DFT results

| crystal | symmetry | method | result |
|---|---|---|---|
| Ba3Y2F12 | P4/mbm | r²SCAN | mean Ba on-site force constant 95 N/m; mean Y on-site force constant 303 N/m; mean F on-site force constant 85 N/m |
| CaMnO<sub>2</sub> | Pmmn, orthorhombic | r2SCAN+U | root-mean-square displacement of oxygen atoms along a at 298 K 0.079 Å; RMS atomic displacement (O, b axis, 298 K) 0.087 Å; rms displacement of O along c at 298 K 0.078 Å |